When ordered SrCuInSe₁.₅S₁.₅ (Cm) is calculated with r²SCAN, the energy relative to the composition-weighted average of SrCuInS₃ and SrCuInSe₃ in their Cmcm forms is 4.52 meV atom⁻¹.